Simulation summary

hydroxylated (-111) surface of monoclinic ZrO2 with 4.5 bridging OH groups per nm², S atom (bonded to 3 O and C) of intact adsorbed MeSO3H, coverage 0.75 per nm² by HSE06 ΔSCF on r²SCAN+rVV10 geometries (remark: its lab check passed, but had no case like this; at best metastable, as a reacted form is lower; a bond of the surface opens) -> EB(S 2p3/2) (adsorbate-free surface E_vac = 0, calibrated to one experimental line) 173.78 eV
clean w-ZnO(10-10), etch step *ZnF + HF(g) → *ZnF-F + H (on 1 O), where F is shared with Zn (HF splitting its H-F bond; once the site has reacted with 1 HF), 1.34 nm² cell by r²SCAN+rVV10 (remark: charges from the smooth valence density) -> net Bader charge on the atoms originating from the gas at the transition state -0.09 e, combined Bader charge of the atoms originally in the gas phase, with the products still adsorbed -0.10 e
ZrHfO4 (Pc), tantalum substitutional on hafnium, polar orthorhombic phase, Hf and Zr in alternate (001) planes, charge 0, spin 1/2, about C1 symmetry, nucleus: Zr with 7 O at 2.04 to 2.26 Å, 3.46 Å from the atom with the most spin by HSE (remark: hardly checked against measurements for such a metal; the isotropic part lacks core polarization) -> ⁹¹Zr anisotropic hyperfine coupling constant b (A∥ = a + 2b) -0.38 MHz
α-cristobalite SiO2(101) surface with 4.9 single silanols/nm², etch step (*O)3Si(CH3) + Cl(g) → (*O)3Si(CH2•) + HCl(g) (Cl• taking H), 1.63 nm² cell by HSE06-D3(BJ)//r²SCAN+rVV10 (remark: this method missed its lab check on barriers; semilocal DFT tends to lower or remove radicals' barriers) -> energy barrier from the adsorbed reactants to the transition state 0.05 eV, overall Ea (max. rise from any state to a later one, incl. desorption) 0.33 eV
hydrogen-terminated germanium (111) with one Ge-H bond per top-layer atom, etch step (*Ge)SiH2F + HCl(g) → *GeH + SiH2ClF(g) (HCl breaking the last Si-Ge back bond), 1.25 nm² cell by RPBE//r²SCAN+rVV10 (remark: r2SCAN+rVV10 missed its lab check on barriers) -> energy barrier from the adsorbed reactants to the transition state 1.35 eV, barrier height relative to the separated reactants 1.39 eV, backward barrier from the surface-bound products 2.08 eV, overall Ea (max. rise from any state to a later one, incl. desorption) 1.39 eV
hydroxyl-terminated monoclinic HfO2(-111) with 2.3 terminal and 2.3 bridged OH per nm², band of the symmetric Mo-F stretch of F bonded to Mo (one mode per cell) at the reacting site after the step O-MoF5* + H2O → O-MoF4(OH)* + HF (earlier: MoF6 binds at O-H and loses F as HF), 1.3 nm² cell by rev-vdW-DF2 (remark: such values missed their lab check in r2SCAN+rVV10; other bonds also changed, which the equation doesn't show; the product may have lower forms) -> harmonic frequency 653 cm⁻¹
elementary step Ru(acac)2(CO)2* → Ru(acac)2(CO)* + CO* on Ru(0001) with 5.0 O nm⁻² preadsorbed, 1.59 nm² cell, acac: acetylacetonate by RPBE//rev-vdW-DF2 -> transition-state destabilization relative to the clean surface, both energies referenced to the gas (positive = less stable) 0.73 eV
amorphous oxide of In and Zn in the atomic ratio 1:5, O atom (bonded to 2 In and 1 Zn; to 2 In and 2 Zn without the defect; 3.16 Å from the defect) at interstitial H (charge -1; as H on metal; nearest metals Zn at 1.7 Å, In at 1.9 Å, In at 2.8 Å, Zn at 2.8 Å and Zn at 2.9 Å) by r²SCAN (remark: such values missed their lab check; a learned potential made the glass; usually not the lowest form at this charge) -> ¹⁷O C_Q 2.27 MHz, quadrupolar asymmetry parameter ηQ 0.81